DFT results

Q: What does MACE-MPA-0 (machine-learned potential) give for Cu2OSe [C2] (remark: doubtful)?
A: The bulk modulus B is 77 GPa.

Q: What does MACE-MPA-0 (machine-learned potential) give for Mg2AuAgZnCd [P3m1] (2 + 2 superlattice)?
A: The bulk modulus B is 59 GPa.

Q: What does SevenNet-l3i5 (machine-learned potential) give for DyLuPt2Bi2 [P-4m2] (1 + 1 superlattice)?
A: The bulk modulus B is 88 GPa.

Task: estimate the PET-MAD-S 1.6+D3(BJ) (machine-learned potential) result for Sc4AlGaN6 [Pmmm, #47] (periodic 1/1 multilayer).
Answer: bulk modulus B 212 GPa

Task: estimate the SevenNet-l3i5+D3(BJ) (machine-learned potential) result for In2AlGaO6 [P-6m2] (1 + 1 superlattice).
Answer: bulk modulus B 177 GPa

In experiments on K0.5Rb0.5Cl (alloy, rock salt, Fm-3m), the bulk modulus is 16.9 GPa (300 K, adiabatic, from single-crystal constants, resonance).
Task: estimate the LDA result for RbKCl2 [P4/mmm, #123] (periodic 1/1 multilayer).
Answer: bulk modulus B 28 GPa

When GaSb (F-43m) is measured, the bulk modulus is 56.5 GPa.
Q: What does PBEsol give for cubic gallium antimonide?
A: The bulk modulus B is 51 GPa.

Q: What does PET-OMAD-S (machine-learned potential) give for V4C2AsP [P-3m1, #164] (periodic 2/2 multilayer)?
A: The bulk modulus B is 212 GPa.

Task: estimate the PET-OMat-S (machine-learned potential) result for MnFeCo6 [Pmm2] (1 + 1 superlattice).
Answer: bulk modulus B 77 GPa

Task: estimate the PET-OMat-S (machine-learned potential) result for In2AlGaSb4 [R3m, #160] (periodic 1/1 multilayer).
Answer: bulk modulus B 41 GPa

Task: estimate the SevenNet-0 (machine-learned potential) result for zinc blende SiGe (periodic 1/1 multilayer).
Answer: bulk modulus B 77 GPa

Q: What does PET-OMAD-S (machine-learned potential) give for TaNbSi2C4 [P3m1, #156] (periodic 1/1 multilayer)?
A: The bulk modulus B is 196 GPa.

Q: What does PET-OMat-S (machine-learned potential) give for CoPt2Ni2 [R3m, #160]?
A: The bulk modulus B is 212 GPa.

Q: What does PET-OMat-S (machine-learned potential) give for Ni3SeS [P3] (3 + 3 superlattice)?
A: The bulk modulus B is 116 GPa.

Q: What does MACE-MPA-0+D3(BJ) (machine-learned potential) give for CsRbO2 [Pmmn, #59] (periodic 1/1 multilayer)?
A: The bulk modulus B is 24 GPa.

Q: What does PET-OMat-S (machine-learned potential) give for Pr2TaSbTe2 [P-4m2, #115] (periodic 1/1 multilayer) (remark: doubtful: it relaxed to a cell whose proportions differ from the given one's by over 8%)?
A: The bulk modulus B is 58 GPa.

Task: estimate the PET-MAD-S 1.6 (machine-learned potential) result for ZrMoN2 [P-6m2].
Answer: bulk modulus B 247 GPa

Q: What does PBEsol give for CdHgZn2S2Se2 [P3m1, #156] (periodic 1/1 multilayer)?
A: The bulk modulus B is 62 GPa.

Q: What does PET-OMAD-S (machine-learned potential) give for Zr2TaNbN4 [Cm, #8] (periodic 1/1 multilayer)?
A: The bulk modulus B is 266 GPa.

Q: What does PET-MAD-S 1.6 (machine-learned potential) give for InAlGaN3 [Pmm2, #25] (periodic 1/1 multilayer)?
A: The bulk modulus B is 178 GPa.

Experiment gives Ge (Fd-3m) a bulk modulus of 77.2 GPa (diamond, 298 K).
Q: What does LDA give for alpha-germanium?
A: The bulk modulus B is 68 GPa.

Q: What does MACE-MPA-0 (machine-learned potential) give for HfZrTi2N4 [Cm, #8] (periodic 1/1 multilayer)?
A: The bulk modulus B is 248 GPa.

Experiment gives BaCl2 (Pnma) a bulk modulus of 47.2 GPa.
Task: estimate the PBE result for cubic BaCl2 [Fm-3m].
Answer: bulk modulus B 30 GPa

Q: What does MACE-MPA-0+D3(BJ) (machine-learned potential) give for Mg2CdZnSe2S2 [C2/m, #12] (periodic 2/2 multilayer)?
A: The bulk modulus B is 74 GPa.